First-principles data

We ran r²SCAN on Ni5Sn (R32) and found that its formation energy from the elements is 0.00 eV/atom.